DFT results

With PBE+U, we obtain for Eu3Ag3Sb4 (space group #220) a formation enthalpy of -0.54 eV atom⁻¹.